According to HSE06, Ta4Mo3Ir [Pmmm, orthorhombic] has a volume per atom of 16.4 Å³ per atom.
At the HSE06 level, BaPbAl4S8 [P422] (-3% biaxial strain in the (100) plane) shows a volume per atom of 23.6 Å³ per atom.
At the MACE-MPA-0+D3(BJ) (machine-learned potential) level, HoSCl [Pmmn, orthorhombic] (at 8 GPa) shows a volume per atom of 21.8 Å³ per atom.
According to PET-OMat-S (machine-learned potential), Re3Pt12Cu [P4/mmm, tetragonal] has a volume per atom of 15.3 Å³ per atom.